Calculated properties

According to HSE, In<sub>2</sub>Al<sub>5</sub>As<sub>4</sub>Sb<sub>3</sub> [R3m] has a calculated smallest valence-to-conduction band gap at the same k-point of 0.384 eV. According to HSE, Ag<sub>2</sub>AlBS<sub>4</sub> [I-4] (-0.75% biaxial strain in the (001) plane) has a calculated smallest valence-to-conduction band gap at the same k-point of 3.447 eV. According to TPSSh, RbPBr6 [C2/m] (+3% biaxial strain in the (001) plane) has a calculated smallest valence-to-conduction band gap at the same k-point of 1.555 eV. At the PBE0 level, InAl3Sb2As2 [P3m1] shows a calculated smallest valence-to-conduction band gap at the same k-point of 1.073 eV.